- orthorhombic sodium indium oxide (Na₅InO₄) in Pmmn, #59, ion: Na, by: vacancy, directions: 1: a learned potential (on structures that it relaxed and DFT didn't) Na vacancy migration barrier from a machine-learned potential 0.21 eV